## Hf$_2$AlSi$_2$(100) [Immm], 3.8 Å thick film
HISS results
calculated bandgap energy: 0.0 eV

## CaCo2SiGe [I4mm]
PET-OMat-S (machine-learned potential) results
G$_{VRH}$: 66.36 GPa
polycrystalline Young's modulus (Hill): 163.0 GPa
stiffness matrix element C11: 190.7 GPa
stiffness matrix element C12: 61.64 GPa
stiffness matrix element C13: 62.18 GPa
stiffness matrix element C33: 151.4 GPa

## K$_2$Cd$_3$SnP$_4$ [Cm]
DFT (r2SCAN) results
calculated bandgap energy: 0.0 eV

## Ti$_2$TaCu$_6$(10$\bar{1}$0) [P6/mmm], 12.6 Å thick film
HISS results
calculated bandgap energy: 0.0 eV